r2SCAN+U predicts that Gd3CuO6 (space group P-1) has a volume of 13 Å³/atom.
r2SCANh, of the electrons alone, at long wavelengths predicts that SrZr5O11 (space group P21/c, #14) has a birefringence of 0.048 and a refractive index of 1.949.
HSE06 hybrid DFT predicts that CaCd4O5 (space group P-6m2, #187) has a lattice thermal conductivity in its best direction at 300 K by the Boltzmann equation in HSE06 of 14.09 W/(m K).
perturbation theory (r2SCAN) gives ZnBe3Te4 (space group I-42m, #121) (temperature: 600, bands: hse06, carriers: electrons, doping: 19) an electronic permittivity, as AMSET was given it of 7.2.
r2SCAN with independent particles and r2SCANh's gap, at long wavelengths gives Ba4Ta2O9 (space group P63/m, #176) (gap: own, wavelength: 589, thickness: 500) a long-wave refractive index by independent particles of 1.92 and a long-wave birefringence by independent particles of 0.064.
r2SCAN meta-GGA predicts that LiAlSe2 (space group Pna21, #33) has a lattice thermal conductivity in its best direction at 300 K by the Boltzmann equation in r2SCAN of 9.85 W/(m K).
r2SCAN+rVV10 predicts that HoSnBi (space group Cmcm, #63) has a ratio of the second-greatest to the greatest of the three principal plasma energies of 0.99, a share of sunlight that a flat surface absorbs of 37 %, a transmittance of daylight through a film 200 nm thick of 0.00 %, a plasmonic quality −ε1/ε2 at 555 nm of 0.02, a reflectance at 555 nm of 53 % and a contrast of the reflectance between polarisations at 555 nm of 3 points.
Boltzmann equation in the hybrid HSE06+D3 predicts that La2SeS2 (space group P-3m1, #164) (temperature: 300) has a mean lattice thermal conductivity at 300 K by the Boltzmann equation in HSE06 of 4.47 W/(m K), a lattice thermal conductivity in its worst direction at 300 K by the Boltzmann equation in HSE06 of 4.20 W/(m K), a ratio of the best direction's lattice thermal conductivity to the worst's at 300 K by the Boltzmann equation in HSE06 of 1.19, a mean width of the phonons, as a share of their frequency, at 300 K by the Boltzmann equation in HSE06 of 1.60 % and a share of the lattice thermal conductivity that is tunnelling between modes at 300 K by the Boltzmann equation in HSE06 of 2.00 %.